r2SCAN+SOC gives electrons in rhombohedral silver tantalate (space group No. 161) a Seebeck coefficient at 900 K and a carrier concentration of 1e+18 cm⁻³ of -740 μV K⁻¹, a Seebeck coefficient at 900 K and a carrier concentration of 1e+19 cm⁻³ of -542 μV K⁻¹, a Seebeck coefficient at 900 K and a carrier concentration of 1e+20 cm⁻³ of -344 μV K⁻¹ and a Seebeck coefficient at 900 K and a carrier concentration of 1e+21 cm⁻³ of -154 μV K⁻¹.
DFT (r2SCAN) predicts that trigonal Ni2In3 (space group No. 164) has a maximum phonon wavenumber of 222 cm-1, a mean phonon frequency of 137 cm-1, a Debye temperature from the first moment of the phonon density of states of 264 K, a largest phonon band gap of 0 cm-1, an energy of zero-point lattice vibrations of 25.6 meV atom⁻¹ and a c_V(298 K) of 0.259 J/g·K.